* amorphous Ga-Zn oxide (Ga:Zn = 1:5), Zn atom (bonded to 4 O; 3.39 Å from the defect) at interstitial H (charge -1; as a hydroxyl; nearest metals Zn at 2.5 Å, Zn at 2.5 Å, Zn at 2.6 Å, Zn at 2.6 Å and Zn at 2.9 Å): r2SCAN meta-GGA (remark: not checked against measurements; a learned potential made the glass; it may ionize in a larger cell; metals trap two of the electrons, and in HSE06 such forms are almost never as stable as charge +1; includes a lasting rearrangement of the glass; without the cell's charged background, about 0.2 eV higher per unit of positive charge; with the core hole its sign may differ) initial-state Zn 1s core-level shift (CLS) from the mean Zn binding energy in the defect-free film -0.21 eV, Zn 1s binding energy shift in the initial-state approximation, relative to the same atom without the defect 0.00 eV
* a-In-Zn-O (cation ratio In:Zn = 1:2), Zn atom (bonded to 4 O; 3.32 Å from the defect) at interstitial H (charge -1; as a hydroxyl; nearest metals Zn at 2.7 Å, In at 2.7 Å, Zn at 2.8 Å, Zn at 3.1 Å and Zn at 3.1 Å): r2SCAN meta-GGA (remark: not checked against measurements; a learned potential made the glass; it may ionize in a larger cell; metals trap two of the electrons, and in HSE06 such forms are almost never as stable as charge +1; includes a lasting rearrangement of the glass; without the cell's charged background, about 0.2 eV higher per unit of positive charge; with the core hole its sign may differ) initial-state Zn 1s core-level shift (CLS) from the mean Zn binding energy in the defect-free film -0.58 eV, Zn 1s binding energy shift in the initial-state approximation, relative to the same atom without the defect 0.01 eV
* a-In-Zn-O (cation ratio In:Zn = 2:1), Zn atom (bonded to 4 O; 2.42 Å from the defect) at interstitial H (charge +1; as a hydroxyl; nearest metals Zn at 2.4 Å, In at 2.6 Å, Zn at 2.8 Å, In at 2.9 Å and In at 2.9 Å): r2SCAN meta-GGA (remark: not checked against measurements; a learned potential made the glass; without the cell's charged background, about 0.2 eV higher per unit of positive charge; with the core hole its sign may differ) initial-state Zn 1s core-level shift (CLS) from the mean Zn binding energy in the defect-free film 0.20 eV, Zn 1s binding energy shift in the initial-state approximation, relative to the same atom without the defect 0.19 eV
* amorphous InGaZnO4 generated with a cooling rate of 3 K/ps, Zn atom (bonded to 4 O; to 5 O without the defect; 3.81 Å from the defect) at an O vacancy with one H 2.1 Å away (charge -1; as H on metal; the missing O was bonded to 2 In, 1 Ga and 1 Zn; the metals nearest to the vacant site are In at 1.3 Å, In at 2.1 Å, Ga at 2.3 Å, Zn at 2.7 Å and Ga at 3.4 Å): r2SCAN meta-GGA (remark: not checked against measurements; a learned potential made the glass; metals trap two of the electrons, and in HSE06 such forms are almost never as stable as charge +1; without the cell's charged background, about 0.2 eV higher per unit of positive charge; with the core hole its sign may differ) initial-state Zn 1s core-level shift (CLS) from the mean Zn binding energy in the defect-free film -0.23 eV, Zn 1s binding energy shift in the initial-state approximation, relative to the same atom without the defect -0.09 eV